Computed values

According to RPBE on rescaled r²SCAN geometries, the substitutional-interstitial Al-H pair (Al on the Mo site) in Mo (molybdenum) [No. 229] (108-site supercell, pair separation 2.83 Å, 2 common host neighbors, H coordinated by 4 Mo) (remark: not checked against measurements) has a binding energy of the complex (positive if association is favoured) of 0.095 eV.